{"formula": "Cu2AlGaO4", "sg": "P-3m1", "case": "1 + 1 superlattice", "xc": "HSE06", "heat of formation [eV/atom]": -1.8}